Computed values

When the band of the O-H stretch of OH bonded to Si (one mode per cell) at the reacting site before the step O-SiMe3* + ZnEt2 → O-ZnEt* + SiMe3Et (earlier: SiMe3(NMe2) binds at O-H and loses NMe2 as HNMe2) on α-cristobalite SiO2(101) with 4.9 single silanols per nm² (1.6 nm² cell) is calculated with GGA-PBEsol (remark: not checked against measurements), the infrared intensity (per cell, field normal to the surface) is 32 km/mol.